crystal & symmetry & case & functional & remark & result \\
\hline
Si-centred dangling bond with mixed Si₂Ge back-bonding near SiO$_{2}$ on Si-strained Si$_{0.5}$Ge$_{0.5}$(001) & - & 0.8 Å into the Si0.5Ge0.5 from interface 2, Fermi level at the VBM of Si0.5Ge0.5, against H2 molecules & hybrid DFT (HSE06) & one site in one model; not checked against measurements & E$_{f}$ from the H-passivated site, q = +1 1.54 eV; E$_{f}$ from the H-passivated site, q = 0 1.11 eV; E$_{f}$ from the H-passivated site, q = -1 1.52 eV \\
hydroxylated α-Al$_{2}$O$_{3}$(0001) surface (15.3 bridging OH nm⁻²) & - & reaction O-H* + (O)2MoF4* → (O)3MoF3* + HF (later ligand exchange; following O-H* + MoF6 → O-MoF5* + HF and then O-H* + O-MoF5* → (O)2MoF4* + HF; the grafted Mo is bonded to two O and one OH of the surface), 1.37 nm² slab cell & r2SCAN+rVV10 & - & Bader net atomic charge on the reacting O atom, transition state -1.44 e; Bader net atomic charge on the reacting H atom, transition state 0.68 e; Bader net atomic charge on the reacting Mo atom, transition state 3.00 e; Bader net atomic charge on the reacting F atom, transition state -0.75 e \\
clean Si(001)-2×1 & - & band of the Ge-Si stretch of SiH2 bonded to C and Ge (mixed with the motion of the slab's own bonds; one mode per cell) at the reacting site after the step SiH3CH3(g) → SiH2CH3* + H* (at the two atoms of one dimer (bare Si and bare Ge)), 2.4 nm² cell & DFT (PBEsol) & not checked against measurements; the product may have lower forms; rough, from few k-points & in-plane IR intensity per cell (x + y) 0.9 km/mol \\
Cu(111) (bare) against a-Si$_{3}$N$_{4}$ terminated by NH$_{2}$ at 4.3 per nm² and NH at 4.3 per nm² & - & initial uptake of tetrakis(tert-butoxo)hafnium after the inhibitor aniline (100 Pa; a full layer wherever it stays), at 10 Pa precursor & transition-state theory on optB88-vdW//r2SCAN+rVV10 (no better than guessing on published processes) & r2SCAN+rVV10 missed its lab check on sticking probabilities; first steps on ideal surfaces, not a film's selectivity; one patch of a glass that a learned potential made; the limits are for a further step that takes 1 s or no time; the slab has a lower form; this approach missed its lab check on selectivity; uptake on Cu(111) is rough & lower limit of log_10[R$_{uptake}$(Cu(111))/R$_{uptake}$(Si$_{3}$N$_{4}$)] at 250 °C -3.7; lower limit of log_10[R$_{uptake}$(Cu(111))/R$_{uptake}$(Si$_{3}$N$_{4}$)] at 350 °C -4.7; upper limit of the log10 uptake-rate ratio Cu(111)/Si$_{3}$N$_{4}$ at 250 °C -0.7; upper limit of the log10 uptake-rate ratio Cu(111)/Si$_{3}$N$_{4}$ at 350 °C -0.3 \\
interstitial H near the SiO$_{2}$/Si$_{0.75}$Ge$_{0.25}$(110) interface, with the Si$_{0.75}$Ge$_{0.25}$ strained to Si & - & 0.1 Å into the Si0.75Ge0.25 from interface 2, bonded to 1 O at charge +1, bonded to 1 Si at charge -1, Fermi level at the VBM of Si0.75Ge0.25, against H2 molecules & DFT (r2SCAN) & one site in one model; not checked against measurements & E$_{f}$ (q = 0) 1.35 eV; E$_{f}$ (q = -1) 1.42 eV \\
the reaction Ti(CH3)* + H* → Ti* + CH4* on Al-terminated γ-TiAl(110) & - & - & rev-vdW-DF2 & this method puts whole depositions too far uphill & energy of reaction with all species adsorbed separately 0.58 eV \\
IrTe2 & C2/m & r2SCAN structure, axes b < c < a & hybrid DFT (HSE06) & - & v$_{F}$ (Fermi-surface average) 5.71 ×10⁵ m/s \\
4H-SiC & P6$_{3}$mc & Fe in an interstitial position ($\mathrm{Fe_{i}}$), total spin moment of 3 μB in the +1 charge state and 2 μB in the 0 charge state, with a metastable structure in the +1 charge state & DD-r2SCAN & such values missed their lab check & lattice relaxation energy in charge state +1, starting from the relaxed structure of charge state 0 0.39 eV; Huang–Rhys factor in charge state +1, starting from the geometry of charge state 0 5.6; effective phonon energy at charge +1, +1/0 configuration coordinate 61 meV; lattice relaxation energy in charge state 0, starting from the relaxed structure of charge state +1 0.38 eV; Huang–Rhys factor in charge state 0, starting from the geometry of charge state +1 5.4; effective phonon energy at charge 0, +1/0 configuration coordinate 63 meV \\
dissociation of adsorbed cyclo[C(C)CHCHC(CC)CHCH] into cyclo[C(C)CCHC(CC)CHCH]* and H* on Ru(0001) & - & - & harmonic transition-state theory on rev-vdW-DF2 & this method missed its lab check on barriers & log10 k$_{fwd}$ (s⁻¹) at 200 °C 4.7; log10 k$_{fwd}$ (s⁻¹) at 300 °C 6.3; log10 k$_{fwd}$ (s⁻¹) at 400 °C 7.4; log10 of the reverse rate constant in s⁻¹ at 300 °C, per site at unit coverages 8.1 \\
Mo(N(CH3)2)4 adsorbed on Mo/Si-terminated tetragonal MoSi2(110) & - & - & rev-vdW-DF2 & - & ΔZPE_ads 0.12 eV; net QTAIM charge on the adsorbate -0.53 e; adsorption-induced work function shift Δφ for a surface area of 1.61 nm² per adsorbate -1.10 eV; highest-frequency harmonic mode of the adsorbate 3025 1/cm \\
(210) twin interface in C54-phase TiSi$_{2}$ & - & lattice parameters ordered a < b < c & DFT (r2SCAN) & - & minimum Si-Si distance 2.41 Å; shortest silicon-titanium distance 2.45 Å; minimum Ti-Ti distance 2.89 Å \\
gaseous RuF(OH) & - & name: fluoro(hydroxo)ruthenium & ωB97M-V//ωB97X-D3(BJ) & - & contribution of ruthenium 5s atomic orbitals to the molecular orbital holding the excess electron in the relaxed anion 53 %; contribution of ruthenium 4d atomic orbitals to the molecular orbital holding the excess electron in the relaxed anion 41 %; root-mean-square orbital radius r$_{rms}$ of the excess electron (relaxed anion) 1.8 Å \\
tetragonal Al$_{3}$Nb & I4/mmm & Nb-on-Al antisite (NbAl), Strukturbericht D022, Wyckoff position of multiplicity 4, point symmetry -4m2 & PBEsol + dilute-defect thermodynamics & not checked against measurements & E$_{f}$^eff (300 °C, stoichiometric) 2.33 eV; apparent defect formation energy at 300 °C, 0.2 at.% excess Al 4.65 eV; apparent defect formation energy at 300 °C, 0.2 at.% excess Nb 0.59 eV \\
BN & F-43m & Ga on B's site at the intrinsic stacking fault on (111), charge 0 & DFT (r2SCAN) & - & gallium Bader net charge at the nearest site to the fault plane 1.74 e; shortest interatomic distance from Ga at the site adjacent to the fault plane (closest site) 1.796 Å; QTAIM charge of Ga at a site remote from the fault 1.72 e; Ga nearest-neighbour distance far from the fault plane 1.787 Å; relaxation volume at a bulk-like site far from the fault plane 9.7 Å3 \\
organosilicate glass (SiCOH) with CH3/Si = 1 (Si$_{22}$C$_{22}$O$_{33}$H$_{66}$ model) & - & one Ar atom, at rest in the lowest-energy site of one cell, centered 2.66 Å from the nearest atom of the pristine glass, shortest contact Ar–H 2.77 Å & r2SCAN+rVV10 & the glass is a bond-switching model & Ar Bader charge -0.01 e; largest atomic displacement u$_{max}$ (glass atoms only) 0.24 Å; strain energy of the glass network 0.01 eV \\
dissociative ionization of gaseous C$_{2}$H$_{5}$F into CH$_{3}$CHF + H⁺ + 2 e⁻ by electron impact & - & parent molecule: fluoroethane & B2GP-PLYP-D3(BJ)//ωB97X-D3(BJ) & this method's mean absolute error is over its lab check's limit & 0 K thermochemical threshold energy 17.68 eV \\